Compound & Symmetry & System & Functional & Remark & Result \\
\hline
Cs$_{2}$HgTe$_{2}$ & Ibam, #72 & - & MACE-MPA-0+D3(BJ) (machine-learned potential) & - & arithmetic mean of the Voigt and Reuss shear moduli 6.73 GPa; Hill-averaged Young's modulus 17.85 GPa; highest Γ-point phonon frequency of the simulation cell 121.9 cm^-1; Poisson's ratio from the Hill-averaged bulk and shear moduli 0.326; polycrystalline longitudinal elastic wave velocity v$_{l}$ 2.220 km/s; polycrystalline transverse sound velocity 1.129 km/s \\
BeCd$_{4}$Te$_{5}$ & I-4, #82 & Zn$_\text{Cd}$ defect, site fraction 1/12 & DFT-HSE06 & - & calculated largest energy gap near the Fermi level 1.957 eV; calculated E$_{LUMO}$ − E$_{HOMO}$ 1.957 eV \\
BaPtBiO$_{6}$ & P312, #149 & - & HSE03+SOC & - & electronic density of states near the Fermi level (within about 0.4 eV) 0.298 states/eV per atom \\
Sr4Nb3O10 & I4/mmm & Y substituting for Sr (9-fold site), 1 in 8 & rev-vdW-DF2 & doubtful: it includes the strain energy of another functional's geometry & energy of substitution 0.85 eV \\